Within r²SCAN with HSE06 band edges, a substitutional Ni impurity at the Zr site (NiZr) in ZrO₂ [Pca2₁] (each chemical potential set to the energy per atom of the pure element) (remark: not checked against measurements) is found to have a formation energy with Fermi level in mid gap of 8.30 eV and a most stable charge with Fermi level in mid gap of -2 e.
Within B2GP-PLYP-D3(BJ)//ωB97X-D3(BJ), the gas-phase dissociation SnCl3(OiPr) → SnCl3 + OiPr (remark: not checked against measurements) is found to have a bond dissociation energy at 0 K of 3.22 eV.
(ethylcyclopentadienyl)(pyrrolyl)ruthenium adsorbed on TiN(111), with a full layer of O in the places of the next N, and H on one O in three (0.93 nm² cell) was studied in transition-state theory on optB88-vdW//r²SCAN+rVV10 (remark: not checked against measurements), where its Arrhenius activation energy of molecular desorption (250 °C) equals 1.40 eV, its log10 of the rate constant of molecular desorption in s⁻¹ (150 °C) equals 2.0, its log10 of the rate constant of molecular desorption in s⁻¹ (250 °C) equals 5.2, its log10 of the rate constant of molecular desorption in s⁻¹ (350 °C) equals 7.4 and its log10 of the rate constant of molecular desorption in s⁻¹ (450 °C) equals 8.9.
Within harmonic transition-state theory on optB88-vdW//rev-vdW-DF2, the reaction of adsorbed IrCl₃ with adsorbed SiH₃ to give adsorbed IrCl₂ and SiH₃Cl on silicon-terminated IrSi(011) (lattice constants b < a < c) (remark: the same calculation in rev-vdW-DF2 missed its lab check on barriers; a bond is so stretched that an adsorbate may be little more than its pieces; the path may rise further; the path may not begin at the reactant's pose; only an estimate, as no saddle converged) is found to have a log10 of the forward rate constant in s⁻¹ (200 °C, per site at unit coverages) of 8.2, a log10 of the forward rate constant in s⁻¹ (300 °C, per site at unit coverages) of 9.5 and a log10 of the forward rate constant in s⁻¹ (400 °C, per site at unit coverages) of 10.4.
Cr on Ir's site at the intrinsic stacking fault on (111) in Ir [Fm3̄m] was studied in r²SCAN, where its Bader charge of Cr (on the site nearest the fault plane) equals 1.12 e, its distance from Cr to its nearest atom (on the site nearest the fault plane) equals 2.696 Å, its Bader charge of Cr (far from the fault) equals 1.13 e, its distance from Cr to its nearest atom (far from the fault) equals 2.695 Å and its relaxation volume (far from the fault) equals -1.6 Å³.
Within B2GP-PLYP-D3(BJ)//ωB97X-D3(BJ), the gas-phase dissociative electron attachment e⁻ + Si(OMe)3(StBu) → Si(OMe)3⁻ + StBu (remark: not checked against measurements) is found to have a thermochemical threshold energy at 0 K of 2.74 eV.
HfO₂:(Ga,Nb) in the polar Pca2₁ phase, on 12.5% and 12.5% of cation sites respectively (fully relaxed (zero stress), one Hf₂₄Ga₄Nb₄O₆₄ SQS realization, single ferroelectric domain, Voigt axes 1 ∥ long lattice vector and 3 ∥ P counted from fluorite) was studied in DFT-LDA (remark: not checked against measurements; uncertain, as one strain is very soft; functionals disagree widely), where its piezoelectric constant d33 equals -2.1 pm/V.
Hf(NO3)4 adsorbed on Cu₂O(100) with a bridging OH density of 5.6 nm⁻², as a model of the native oxide on Cu (surface cell area 1.43 nm², p = 10 Pa) was studied in transition-state theory on HSE06-D3(BJ)//r²SCAN+rVV10 (remark: not checked against measurements), where its log10 of the equilibrium fractional coverage by the intact molecule, ignoring reactions (250 °C) equals -0.5.
Within ωB97X-D3(BJ), the insertion reaction SiH₄ + GeH₂ → GeH₃SiH₃ in the gas phase is found to have a reaction entropy at 298 K and 1 bar of -134.1 J/(mol K) and a zero-point contribution to the reaction enthalpy of 14.6 kJ/mol.
Within LAK on r²SCAN geometries, an O atom (bonded to 4 Ga; to 3 Ga without the defect; 2.80 Å from the defect) at interstitial H (charge +1; as a hydroxyl; nearest metals Ga at 2.4 Å, Ga at 2.5 Å, Ga at 2.5 Å, Ga at 2.7 Å and Ga at 2.8 Å) in amorphous Ga₂O₃ (a-Ga₂O₃) (remark: such values missed their lab check; a learned potential made the glass) is found to have a quadrupole coupling C_Q of ¹⁷O of -3.93 MHz.
An O atom (bonded to 1 In, 1 Ga and 1 Zn; to 1 Ga and 2 Zn without the defect; 2.86 Å from the defect) at interstitial H (charge -1; as H on metal; nearest metals Zn at 1.7 Å, Ga at 1.8 Å, Ga at 3.0 Å, Zn at 3.3 Å and Ga at 3.3 Å) in amorphous InGaZnO₄ quenched at 3 K/ps was studied in HSE06 on r²SCAN geometries (remark: such values missed their lab check; a learned potential made the glass; usually not the lowest form at this charge; includes a lasting rearrangement of the glass; the sign means little, as η is near 1), where its quadrupole coupling C_Q of ¹⁷O equals 2.85 MHz.
Within PW6B95-D3(BJ)//ωB97X-D3(BJ), the Al(CH₃)₂Cl·HN(CH₃)₂ adduct preceding gas-phase protolysis to Al(N(CH₃)₂)(CH₃)₂ and HCl (spin singlet) (remark: not checked against measurements) is found to have an enthalpy at 298 K relative to the separated reactants of -130.6 kJ/mol.
Within r²SCAN-D4/SMD//B3LYP-D4, the transformation of CH₃C(O)OOH plus GeHF(SiH₃)₂ into CH₃COOH plus GeF(OH)(SiH₃)₂ under aqueous conditions (1 molar in pure water, molecules treated as undissociated, explicit solvent omitted) (remark: checked against only a few measurements) is found to have a Gibbs energy of reaction at 25 °C of -363.9 kJ/mol.
Within r²SCAN+rVV10, wurtzite Al0.75Sc0.25N with compensating vacancies on 2.08% of the cation sites and compensating vacancies on 2.08% of the N sites (stress-free, one quasi-random Al35Sc12N47 cell, single domain) is found to have an elastic constant C11 of 309 GPa, an elastic constant C12 of 146 GPa, an elastic constant C13 of 117 GPa, an elastic constant C33 of 209 GPa and an elastic constant C44 of 101 GPa.
interstitial O at the Σ11 (113)[1-10] symmetric tilt grain boundary in L12 Al3Sc (0.9 solutes per nm² of boundary) was studied in LAK + Landauer transport (remark: the same calculation in r2SCAN missed its lab check on pure metals' clean boundaries; may not be converged), where its specific resistance added to the clean boundary's equals -0.010 fΩ m², its specific resistance equals 1.77 fΩ m², its mean electron reflection probability equals 50.2 % and its Landauer conductance per area equals 0.2842 ×10¹⁵ S/m².
Within r²SCAN with HSE06 band edges, a substitutional Rh impurity at the La site (RhLa) in hexagonal La₂O₃ (remark: such peaks were too low in GaN) is found to have an emission peak if radiative (hole capture at charge -2) of 1.98 eV.
Within DD-RSH-CAM, a substitutional Mo impurity at the Y site (MoY) in YAG (Al₅Y₃O₁₂) [Ia3̄d] is found to have a zero phonon line (hole capture at charge 0) of 4.61 eV, a relaxation energy (hole capture at charge 0) of 1.42 eV, a mean phonon energy (hole capture at charge 0) of 61 meV, a lower bound on the Huang Rhys factor (hole capture at charge 0) of 23.2, a classical barrier to nonradiative capture (hole capture at charge 0) of 1.78 eV and an emission peak if radiative (hole capture at charge 0) of 3.19 eV.
H atom transfer from adsorbed CH₃CH₂C to the Si-terminated TaSi₂(101̄2) surface, leaving CH₃CHC* was studied in harmonic transition-state theory on optB88-vdW//rev-vdW-DF2 (remark: the same calculation in rev-vdW-DF2 missed its lab check on barriers), where its log10 of the forward rate constant in s⁻¹ (200 °C) equals 5.7, its log10 of the forward rate constant in s⁻¹ (300 °C) equals 7.0, its log10 of the forward rate constant in s⁻¹ (400 °C) equals 7.9 and its log10 of the backward rate constant in s⁻¹ (300 °C, per site at unit coverages) equals 7.3.
Within rev-vdW-DF2//r²SCAN+rVV10, the etch step CCl4(g) → CCl3 (near the surface, with no covalent bond to it) + Cl (on 2 Hf), where the CCl3 is held as a cation (CCl4 breaking its C-Cl bond) on clean (001)-oriented slab of monoclinic HfO₂ (in-plane supercell area: 1.06 nm2) (remark: not checked against measurements; the surface is metastable, as it has a lower form) is found to have an activation barrier (from the adsorbed state) of 0.51 eV, a transition-state energy (relative to the separated reactants) of 0.01 eV and an overall barrier (largest rise from any state to a later one) of 0.52 eV.
Within r²SCAN, an O atom (bonded to 3 In and 1 Zn; 3.75 Å from the defect) at interstitial H (charge -1; as H on metal; nearest metals In at 1.7 Å, In at 2.1 Å, Zn at 2.9 Å, Ga at 3.0 Å and In at 3.1 Å) in amorphous In-Ga-Zn oxide (In:Ga:Zn = 4:2:3) (remark: such values missed their lab check; a learned potential made the glass; usually not the lowest form at this charge) is found to have a quadrupole coupling C_Q of ¹⁷O of -3.33 MHz and a field-gradient asymmetry η of 0.86.
gaseous ZnCl(O2CH) (name: chloro(formato)zinc) was studied in ωB97M-V//ωB97X-D3(BJ) (remark: not checked against measurements), where its vertical ionization energy equals 11.37 eV, its adiabatic ionization energy (the cation is rearranged) equals 10.77 eV, its adiabatic electron affinity equals 0.96 eV and its anion vertical detachment energy equals 2.24 eV.
The band of the rock of NH2 bonded to two Si (one mode per cell) at the reacting site before the step N-MoCl4* + NH3 → N-MoCl3(NH2)* + HCl (earlier: MoCl5 binds at N-H and loses Cl as HCl; one surface proton had also moved) on β-Si₃N₄(0001) covered with NH₂ (6.0 nm⁻²) and NH (6.0 nm⁻²) (slab model with a cell area of 1.5 nm²) was studied in GGA-PBEsol (remark: such values missed their lab check in r2SCAN+rVV10; less sure, as it couples to atoms that were held), where its harmonic wavenumber equals 778 cm-1.
The etch step (*Si)2(*SiCl)SiCl + Br2(g) → (*Si)2SiBrCl + *SiBrCl (Br2 breaking the Si-Si dimer bond) on Si(100)-(2×1):Cl with one Cl per dimer atom (lateral cell size: 1.18 nm²) was studied in RPBE//r²SCAN+rVV10 (remark: not checked against measurements), where its adsorption energy before reaction (negative if bound) equals 0.13 eV.
Within r²SCAN, the 12 O atoms (those within 4 Å of the defect) at an O vacancy (charge +2; the missing O was bonded to 1 In and 2 Ga; nearest metals In at 2.2 Å, Ga at 2.2 Å, Ga at 2.3 Å, In at 3.4 Å and Zn at 3.4 Å) in a-In–Ga–Zn–O with cation ratio In:Ga:Zn = 2:3:1 (remark: not checked against measurements; a learned potential made the glass; without the cell's charged background, about 0.2 eV higher per unit of positive charge) is found to have a mean initial-state O 1s binding-energy shift (relative to the same atoms without the defect) of 0.34 eV.
Within r²SCAN, Al-V divacancy in Al3V [I4/mmm] (D022 structure) (remark: this method missed its lab check on diffusion in compounds; uses lower magnetic states in which it wasn't relaxed) is found to have an effective formation energy (stoichiometric crystal at 300 °C) of 3.02 eV.
Within r²SCAN, C on O's site next to Ga on Si's site in α-quartz SiO2 [P3221] (charge -1, C1 symmetry, local vibrational mode: the only one, mainly a stretch of Si-C, in a phonon gap) (remark: its lab check passed, but had no case like this) is found to have an isotope shift of the harmonic wavenumber (¹³C in place of ¹²C at the defect's C) of -27.2 cm-1.
Within r²SCAN+rVV10, Co (single atom) / free-standing pristine 1L 1T-HfSe₂ (where the atom settles on the sheet) (remark: the spin state depends on the k-mesh) is found to have a Hirshfeld moment of Co of 1.86 μB and a net spin moment of 3 μB.
A surface Al atom (bonded to 3 N, and to C of the adsorbate; 0.1 Å below the adsorbate-free surface's top heavy atom) beside the adsorbed product of the step SiMe3(NMe2) → SiMe3* + NMe2* on bare AlN(10-10) (coverage 1.08 per nm²) was studied in r²SCAN+rVV10 (remark: the product may have lower forms), where its shortest bond length Al-N equals 1.76 Å, its longest bond length Al-N equals 1.86 Å and its bond length Al-C (to the adsorbate) equals 2.26 Å.
An O atom (bonded to 2 In and 1 Ga; 2.37 Å from the defect) at an O vacancy holding one H (charge +1; as H on metal; the missing O was bonded to 4 In; nearest metals In at 2.2 Å, In at 2.3 Å, In at 2.4 Å, In at 2.5 Å and In at 3.7 Å) in a-InGaO (In:Ga = 1:1) was studied in LAK on r²SCAN geometries (remark: such values missed their lab check; a learned potential made the glass), where its quadrupole coupling C_Q of ¹⁷O equals 4.63 MHz.
Within ωB97X-D3(BJ), gaseous SnOF2 (name: difluorooxotin) is found to have a Sn-O distance of 1.808 Å, a Sn-F distance (center to ligand) of 1.893 Å, a F-Sn-F angle of 98 degrees and a F-Sn-O angle of 131 degrees.
ZrO₂:(In,Nb) in the polar Pca2₁ phase, on 12.5% and 12.5% of cation sites respectively (fully relaxed (zero stress), one Zr₂₄In₄Nb₄O₆₄ SQS realization, single ferroelectric domain, Voigt axes 1 ∥ long lattice vector and 3 ∥ P counted from fluorite) was studied in r²SCAN (remark: not checked against measurements), where its piezoelectric constant e33 equals -1.90 C/m², its piezoelectric constant e31 equals -3.33 C/m², its piezoelectric constant e32 equals -2.28 C/m², its piezoelectric constant e15 equals -0.49 C/m² and its piezoelectric constant e24 equals 0.71 C/m².
the reaction Mo(CO)4* → Mo(CO)3* + CO* on Mo(110) was studied in rev-vdW-DF2, where its Mo-C distance in the transition state (breaking bond) equals 2.65 Å, its magnitude of the transition state's imaginary frequency (rigid slab) equals 179 cm-1, its net Bader charge on the adsorbate in the transition state equals -3.37 e and its zero-point correction to the forward barrier equals -0.03 eV.